Calculated properties

We ran PBEsol on a neutral F monovacancy in Ba2 Br1 Cl1 F2 (space group P4mm) (24-atom cell) and found that its M_tot per cell is 0.999 μB and its largest on-site spin moment is 0.033 μB.
When Zn substituting for Ga (site 3 of 4) in Ga4Se3S (space group P3m1) (under -2.4% of biaxial strain in the (0001) plane, 1 in 16) is calculated with PBE+rVV10L (remark: doubtful), the M_tot per cell is 0.004 μB and the largest on-site spin moment is 0.000 μB.
We ran PBEsol on V substituting for Nb in NbP2O7 (space group Pa-3) (1 in 4) and found that its M_tot per cell is 2.12 μB.
When Cl substituting for Se (6-fold site) in a sheet of Bi2Se3 (under +1% of biaxial strain in its plane, 8.33% Cl) is calculated with PBE (remark: doubtful: the moment doesn't fit the electron count, so bands are partly filled on this k-mesh), the M_tot per cell is 0.554 μB and the largest on-site spin moment is 0.033 μB.
When La substituting for Sr in SrZnNF (space group P4/nmm) (25% La) is calculated with TPSS (remark: doubtful), the M_tot per cell is 0.162 μB and the largest on-site spin moment is 0.043 μB.
When a neutral P vacancy (site 3 of 4) in In3Al3P4As2 (space group Cm) (36-atom cell) is calculated with WC (remark: doubtful), the M_tot per cell is 0.179 μB and the largest on-site spin moment is 0.030 μB.
We ran mBJ on O-site N (site 1 of 6) in Hf1 O8 Zr3 (space group Amm2) (12.5% N) and found that its M_tot per cell is 1 μB and its largest on-site spin moment is 0.556 μB.
When Al-site Si (site 4 of 4) in Al4 As3 Sb1 (space group Cm) (under +1.2% of biaxial strain in the (10-10) plane (on the ordered crystal's own axes), 1 in 16) is calculated with PBEsol (remark: doubtful), the M_tot per cell is 0.218 μB and the largest on-site spin moment is 0.030 μB.